Calculated properties

transition-state theory on r²SCAN+rVV10 run on aminated monoclinic HfO2(001), with 3.8 bridging NH2 and 3.8 bridging OH per nm², reaction C6H6N* + H* → aniline at a full inhibitor layer of aniline (bound by aniline + NH2* → C6H6N* + NH3; 3.8 per nm²), 1.06 nm² cell (remark: this method missed its lab check on layers' densities and losses; the slab has a lower form) finished: log10 of the site-normalised net rate (s⁻¹) at 150 °C, parallel reactions not considered = -1.4, log10 of the site-normalised net rate (s⁻¹) at 250 °C, parallel reactions not considered = 2.3, log10 of the site-normalised net rate (s⁻¹) at 350 °C, parallel reactions not considered = 4.8, log10 of the site-normalised net rate (s⁻¹) at 450 °C, parallel reactions not considered = 6.6
transition-state theory on optB88-vdW//r²SCAN+rVV10 run on (101)-oriented α-cristobalite SiO2 capped with 4.9 Cl atoms per nm² of surface, reaction Mo(PhEt)2 → Mo(PhEt)* + PhEt (Mo(PhEt)2 = bis(ethylbenzene)molybdenum), 1.63 nm² cell, gas at 10 Pa (remark: r2SCAN+rVV10 missed its lab check on sticking probabilities; a higher saddle may lie on the way; a lower path may exist; an upper limit) finished: log10 of the site-normalised net rate (s⁻¹) at 150 °C, parallel reactions not considered = -20.3, log10 of the site-normalised net rate (s⁻¹) at 250 °C, parallel reactions not considered = -16.5, log10 of the site-normalised net rate (s⁻¹) at 350 °C, parallel reactions not considered = -14.0, log10 of the site-normalised net rate (s⁻¹) at 450 °C, parallel reactions not considered = -12.1